Calculated properties

## LiInAu₂B₄C₄ [P3̄m1], 1/1 superlattice
DFT (LDA) results
N(E) within ~0.4 eV of EF: 0.307 states/eV per atom

## TaNbCN [P3], 2/2 superlattice
r²SCAN+rVV10 results
N(E) within ~0.4 eV of EF: 0.286 states/eV per atom

## Li₂Al₂P₂IBr [P3m1], 1/1 superlattice
DFT-PBEsol results
N(E) within ~0.4 eV of EF: 0.303 states/eV per atom

## ordered Hf₀.₅Zr₀.₅Co₂ [F4̄3m], 1/1 superlattice
DFT (LDA) results
N(E) within ~0.4 eV of EF: 1.189 states/eV per atom

## Ti₂NbVCr₂N₆ [P3m1], 1/1 superlattice
DFT-PBEsol results
N(E) within ~0.4 eV of EF: 0.562 states/eV per atom
spin polarization near the Fermi level: 13.66 %
maximum site-projected spin moment: 2.193 μ_B

## TiZrSi [Cmcm]
LDA (VWN) results
N(E) within ~0.4 eV of EF: 1.111 states/eV per atom

## AgPtCuAl [P4/mmm], 1/1 superlattice
DFT (LDA) results
N(E) within ~0.4 eV of EF: 0.292 states/eV per atom

## PdCuSn₂ [Pmma]
DFT-PBEsol results
N(E) within ~0.4 eV of EF: 0.369 states/eV per atom

## HfTiCN [P3m1]
DFT-r2SCAN results
N(E) within ~0.4 eV of EF: 0.334 states/eV per atom

## LaPd₂GaSb [P4/nmm], 1/1 superlattice
rVV10 results
N(E) within ~0.4 eV of EF: 0.516 states/eV per atom

## MoWGe₂Si₂ [C2/m], 2/2 superlattice
DFT (LDA) results
N(E) within ~0.4 eV of EF: 0.186 states/eV per atom

## MnP-type PdGe [Pnma]
LAK results
N(E) within ~0.4 eV of EF: 0.252 states/eV per atom

## Sn₂Ge₂S₄Se₃Te [P3m1], 2/2 superlattice
PBE+D3(BJ) results
N(E) within ~0.4 eV of EF: 0.255 states/eV per atom

## FeCo₂Mn [P4/mmm]
DFT-r2SCAN results
N(E) within ~0.4 eV of EF: 0.751 states/eV per atom
spin polarization near the Fermi level: -60.86 %
maximum site-projected spin moment: 3.349 μ_B

## RuPd [R-3m], 1 + 1 superlattice
DFT-r2SCAN results
N(E) within ~0.4 eV of EF: 1.321 states/eV per atom
directionally averaged bare plasma frequency: 7.439 eV
ab-plane unscreened plasma frequency: 7.398 eV
c-axis Drude plasma frequency: 7.520 eV
ρ0λ averaged over transport directions: 4.868 10⁻¹⁶ Ω m²
bulk resistivity × MFP, basal plane: 5.056 10⁻¹⁶ Ω m²

## NbWRe [Cmmm], 1/1 superlattice
DFT-r2SCAN results
N(E) within ~0.4 eV of EF: 0.506 states/eV per atom